We ran rev-vdW-DF2 on the reaction Hf(NH3)CpCl3* → Hf(NH3)CpCl2* + Cl* on Hf/N-terminated HfN(100) (remark: this method missed its lab check; an adsorbate's ring lies on the surface, and has nearly left its metal) and found that its reaction barrier measured from the adsorbed reactant is 0.63 eV. When the reaction N2O* → N2* + O* on Ru(0001) precovered with 1.9 chd per nm² (1.59 nm² cell, chd: 1,3-cyclohexadiene) is calculated with rev-vdW-DF2 (remark: this method missed its lab check on clean surfaces' barriers), the reaction barrier measured from the adsorbed reactant is 0.21 eV, the reverse barrier referenced to the products adsorbed separately is 2.84 eV and the ETS − E(gas-phase reactant) is -1.39 eV. We ran RPBE//rev-vdW-DF2 on tmeda* → CH₃N(CH₃)CH₂CHN(CH₃)CH₃* + H* on Co/Si-terminated CoSi₂(110) (tmeda: tetramethylethylenediamine) (remark: the reactant is unbound in this method, so this means little) and found that its reaction barrier measured from the adsorbed reactant is 0.93 eV. We ran RPBE//rev-vdW-DF2 on the reaction Al(N(CH3)2)(dmap)* → Al(dmap)* + N(CH3)2* on Al-terminated Ni2Al3(10-11) (dmap: 1-dimethylamino-2-propoxide) and found that its reaction barrier measured from the adsorbed reactant is 0.92 eV. When the reaction TaBr* → Ta* + Br* on Al-terminated Al3Ta(110) precovered with 2.9 I per nm² (1.4 nm² cell) is calculated with optB88-vdW//rev-vdW-DF2 (remark: the same calculation in rev-vdW-DF2 missed its lab check on clean surfaces' barriers; an adsorbed state may be short-lived), the reaction barrier measured from the adsorbed reactant is 0.35 eV and the reverse barrier referenced to the products adsorbed separately is 0.25 eV. We ran RPBE//rev-vdW-DF2 on the elementary step C₂H₆* → C₂H₅* + H* on D0₂₃-type ZrAl₃(110) with Al termination and found that its reaction barrier measured from the adsorbed reactant is 1.53 eV and its ETS − E(gas-phase reactant) is 1.61 eV. We ran r2SCAN+rVV10//rev-vdW-DF2 on SiCl₂OH(ads) → SiClOH(ads) + Cl(ads) on Si-terminated Mo₅Si₃(110) (remark: the same calculation in rev-vdW-DF2 missed its lab check) and found that its reaction barrier measured from the adsorbed reactant is 0.58 eV. When the reaction Pt(MeCp)(CH3)2* → Pt(MeCp)(CH3)* + CH3* on Si-terminated PtSi(011) (axes b < a < c) is calculated with r2SCAN+rVV10//rev-vdW-DF2 (remark: the same calculation in rev-vdW-DF2 missed its lab check), the reaction barrier measured from the adsorbed reactant is 0.57 eV. We ran r2SCAN+rVV10//rev-vdW-DF2 on N₂H₄(a) → 2 NH₂(a) over Rh(100) (remark: the same calculation in rev-vdW-DF2 missed its lab check) and found that its reaction barrier measured from the adsorbed reactant is 0.52 eV and its ETS − E(gas-phase reactant) is -1.37 eV. We ran rev-vdW-DF2 on the reaction IrCl(CO)3* → Ir(CO)3* + Cl* on Al/Ir-terminated IrAl(110) precovered with 5.9 CH3 per nm² (1.02 nm² cell) (remark: this method missed its lab check on clean surfaces' barriers; the saddle has no imaginary mode on a rigid slab) and found that its reaction barrier measured from the adsorbed reactant is 0.36 eV and its ETS − E(gas-phase reactant) is -2.27 eV. We ran optB88-vdW//rev-vdW-DF2 on the reaction Ti(N(CH3)2)4* → Ti(CH3NCH2)(N(CH3)2)3* + H* on Si-terminated C54-TiSi2(111) precovered with 13.2 H per nm² (lateral cell area: 1.82 nm²) (remark: the same calculation in rev-vdW-DF2 missed its lab check on clean surfaces' barriers; the surface itself rearranges; the layer rearranges into a lower form than its reference; the layer has a lower arrangement that the search missed; counts from the reactant's rearranged layer; the search may have missed a lower arrangement of the layer; may include a further rebuilding of the surface) and found that its reaction barrier measured from the adsorbed reactant is 1.52 eV. We ran RPBE//rev-vdW-DF2 on the reaction Co(tmeda)Cl2* → Co(CH3N(CH2)CH2CH2N(CH3)CH3)Cl2* + H* on Co/Si-terminated CoSi(100) precovered with 5.1 CH3 per nm² (1.56 nm² cell, tmeda: tetramethylethylenediamine) (remark: the barrier may be too low, as DFT didn't follow the whole path; the reactant is unbound in this method, so this means little) and found that its reaction barrier measured from the adsorbed reactant is 1.59 eV. When the reaction Cu(P(CH3)3)(Cp)* → Cu(cyclo[CCHCHCHCH])(P(CH3)3)* + H* on Al-terminated θ-CuAl2(001) precovered with 21.9 Cu per nm² (1.83 nm² cell) is calculated with RPBE//rev-vdW-DF2 (remark: an adsorbate's ring lies on the surface, and has nearly left its metal; it may split as it lands; the layer has a lower arrangement that the search missed; the surface itself rearranges; the layer is metastable), the reaction barrier measured from the adsorbed reactant is 1.55 eV. We ran optB88-vdW//rev-vdW-DF2 on the reaction cyclo[C(CH3)(SiCl3)CHCHCHCH]* → cyclo[C(CH3)(SiCl2)CHCHCHCH]* + Cl* on Si-terminated HfSi(210) (axes b < c < a) (remark: the same calculation in rev-vdW-DF2 missed its lab check) and found that its reaction barrier measured from the adsorbed reactant is 0.77 eV and its ETS − E(gas-phase reactant) is -0.44 eV. When the dissociation of adsorbed SiHCl₃ into adsorbed SiHCl₂ and Cl on Br-covered, Si-terminated tetragonal MoSi₂(112) (6.5 Br nm⁻²) (lateral cell area: 1.24 nm²) is calculated with rev-vdW-DF2 (remark: this method missed its lab check on clean surfaces' barriers; the surface itself rearranges; the layer rearranges into a lower form than its reference; the layer has a lower arrangement that the search missed; the barrier may be too high, as the path starts above the reactants' lowest state; counts from the reactant's rearranged layer; the top may be too high, as its layer is in a higher form than the reactant's), the reaction barrier measured from the adsorbed reactant is 2.16 eV. When the reaction SiCl3F* → SiCl3* + F* on Si/Ti-terminated Ti5Si3(0001) is calculated with r2SCAN+rVV10//rev-vdW-DF2 (remark: the same calculation in rev-vdW-DF2 missed its lab check; run without spin, with rev-vdW-DF2's change with spin added; the program warned about an electronic state; the barrier may be too low, as DFT didn't follow the whole path), the reaction barrier measured from the adsorbed reactant is 0.41 eV and the ETS − E(gas-phase reactant) is -1.99 eV. We ran optB88-vdW//rev-vdW-DF2 on the decomposition Al(N(CH₃)₂)2(EtCp)(a) → Al(N(CH₃)₂)2(a) + EtCp(a) on the (100) facet of RuAl, Al-terminated (remark: the same calculation in rev-vdW-DF2 missed its lab check; an adsorbate's ring lies on the surface, and has nearly left its metal) and found that its reaction barrier measured from the adsorbed reactant is 0.55 eV. We ran rev-vdW-DF2 on the reaction MoO2Cl2* → MoO2Cl* + Cl* on Si-terminated Mo3Si(110) precovered with 11.8 O per nm² (1.35 nm² cell) (remark: this method missed its lab check on clean surfaces' barriers; the surface itself rearranges; the layer rearranges into a higher form than its reference, and a lower one may exist; it may split as it lands; the layer has a lower arrangement that the search missed) and found that its reaction barrier measured from the adsorbed reactant is 0.48 eV. We ran optB88-vdW//rev-vdW-DF2 on AlH₃Cl* → AlH₃* + Cl* on Al/Cu-terminated η2-CuAl(001) (axes b < c < a) (remark: the same calculation in rev-vdW-DF2 missed its lab check; an earlier saddle may be higher) and found that its reaction barrier measured from the adsorbed reactant is 0.28 eV. We ran optB88-vdW//rev-vdW-DF2 on *SiBrN(CH₃)₂ decomposition to *N(CH₃)₂ + *SiBr over the Si-terminated (021) facet of ZrSi₂ (lattice constants c < a < b) (remark: the same calculation in rev-vdW-DF2 missed its lab check) and found that its reaction barrier measured from the adsorbed reactant is 0.45 eV. We ran RPBE//rev-vdW-DF2 on the reaction Cu(P(CH3)3)(Cp)* → Cu(Cp)* + P(CH3)3* on Cu(111) (remark: the reactant is unbound in this method, so this means little) and found that its reaction barrier measured from the adsorbed reactant is 0.52 eV. We ran rev-vdW-DF2 on Ir(CH₂CHCH₂)(CO)₃* → Ir(CH₂CHCH₂)(CO)₂* + CO* on CH₂CHCH₂-precovered Ir(111) (3.1 CH₂CHCH₂/nm²) (lateral cell area: 1.61 nm²) (remark: this method missed its lab check on clean surfaces' barriers; a bond is so stretched that an adsorbate may be little more than its pieces; a ligand is bound by another atom than usual) and found that its reaction barrier measured from the adsorbed reactant is 0.14 eV. When the reaction Sc(Me-amd)Cp2* → Sc(cyclo[CCHCHCHCH])(Me-amd)(Cp)* + H* on Al/Sc-terminated Al3Sc(111) precovered with 3.4 C2H5 per nm² (2.03 nm² cell, Me-amd: N,N'-dimethylacetamidinate) is calculated with RPBE//rev-vdW-DF2 (remark: the reactant is unbound in this method, so this means little), the reaction barrier measured from the adsorbed reactant is 2.16 eV. We ran RPBE//rev-vdW-DF2 on Rh(CH₂CHCH₂)(CO)₂* → Rh(CO)₂* + CH₂CHCH₂* on C₂H₅-precovered (4.0 nm⁻²) Al/Rh-terminated RhAl(110) (lateral cell area: 1.01 nm²) (remark: the layer rearranges into a higher form than its reference, and a lower one may exist; DFT didn't follow the whole path; the reactant is unbound in this method, so this means little) and found that its reaction barrier measured from the adsorbed reactant is 1.54 eV. We ran r2SCAN+rVV10//rev-vdW-DF2 on the reaction Si2Cl6* → 2 SiCl3* on Ni/Si-terminated NiSi(111) precovered with 0.6 iPr-dad per nm² (1.54 nm² cell, iPr-dad: 1,4-diisopropyl-1,4-diazabutadiene) (remark: the same calculation in rev-vdW-DF2 missed its lab check on clean surfaces' barriers; only an estimate, as no saddle converged) and found that its reaction barrier measured from the adsorbed reactant is 0.47 eV and its ETS − E(gas-phase reactant) is -0.22 eV. When the reaction Ni(CH2CHCH2)(Cp)* → Ni(CH2CHCH)(Cp)* + H* on Si-terminated NiSi2(111) precovered with 15.6 Ni per nm² (lateral cell area: 1.15 nm²) is calculated with optB88-vdW//rev-vdW-DF2 (remark: the same calculation in rev-vdW-DF2 missed its lab check on clean surfaces' barriers), the reaction barrier measured from the adsorbed reactant is 1.15 eV and the ETS − E(gas-phase reactant) is -1.15 eV. When Al(CH3)Cl2* → AlCl2* + CH3* on Al-terminated NiAl(100) is calculated with optB88-vdW//rev-vdW-DF2 (remark: the same calculation in rev-vdW-DF2 missed its lab check), the reaction barrier measured from the adsorbed reactant is 0.63 eV and the ETS − E(gas-phase reactant) is -2.00 eV. When the reaction Ti(CH3)Cl3* → Ti(CH2)Cl3* + H* on Al-terminated γ-TiAl(110) precovered with 3.7 CH3CH(CH2)CH3 per nm² (lateral cell area: 1.37 nm²) is calculated with optB88-vdW//rev-vdW-DF2 (remark: the same calculation in rev-vdW-DF2 missed its lab check on clean surfaces' barriers; the layer rearranges into a higher form than its reference, and a lower one may exist; the barrier may be too high, as the path starts above the reactants' lowest state; the surface itself rearranges; may include a further rebuilding of the surface), the reaction barrier measured from the adsorbed reactant is 0.54 eV. When the reaction Sc(MeCp)* → Sc* + (MeCp)* on Sc/Si-terminated ScSi(010) (axes c < a < b) is calculated with RPBE//rev-vdW-DF2 (remark: the saddle has no imaginary mode on a rigid slab; DFT didn't follow the whole path), the reaction barrier measured from the adsorbed reactant is 1.39 eV. When CH₃OH(ads) → CH₃O(ads) + H(ads) on Mo(321) at a (CH₃)₃CN precoverage of 3.0 nm⁻² (lateral cell area: 1.67 nm²) is calculated with rev-vdW-DF2 (remark: this method missed its lab check on clean surfaces' barriers; the layer has a lower arrangement that the search missed; the search may have missed a lower arrangement of the layer), the reaction barrier measured from the adsorbed reactant is 0.34 eV and the reverse barrier referenced to the products adsorbed separately is 2.13 eV. We ran r2SCAN+rVV10//rev-vdW-DF2 on the reaction cyclo[C(CH₃)N(CH₃)SiN(CH₃)]* → SiN(C(CH₃)(NCH₃))(CH₃)* on Ni(111) (remark: the same calculation in rev-vdW-DF2 missed its lab check) and found that its reaction barrier measured from the adsorbed reactant is 0.41 eV.